Ga<sub>4</sub>Ru<sub>3</sub>FeIn<sub>4</sub> in Imm2 by PBEsol (remark: doubtful: the cell and its end members may not have kept one structure) -> mixing energy relative to InRuGa and InFeGa in the Cmcm structure 15.96 meV atom⁻¹